Simulation summary

[rSCAN] Ge3Sn (P-4m2), +2% biaxial strain parallel to (100), zero out-of-plane strain: calculated band gap = 0.00 eV
[PBEsol] In2Hf2O7 (C2/m), under 6 GPa: calculated band gap = 0.32 eV
[HSE06] Pt3Se4Te2 (C2/m), under 1.5 GPa: calculated band gap = 0.00 eV
[LDA] GaInAs2 (P3m1), constrained to the GaInP2 lattice: calculated band gap = 0.16 eV [experiment: Ga0.5In0.5As (alloy): band gap = 0.8 eV (polycrystal, 100 K, direct, n = 5e16 to 2.5e18 cm-3, photoconductivity)]